Computed values

## In₂SeS [#186]
r2SCAN+D3(BJ) results
electron effective mass m*: 0.15 m_e